Computed values

- Pd5Ga3 (Pbam): DFT-r2SCAN ρλ along the worst axis 21.0 ×10⁻¹⁶ Ω m²
- C7H12N2O6 (#4): r2SCAN+rVV10 shifted to the HSE06 gap refractive index in the long-wavelength limit 1.68, ε_inf 2.82, n at 589 nm 1.72, birefringence in the long-wavelength limit 0.280, Δn at 589 nm 0.316, Abbe number 23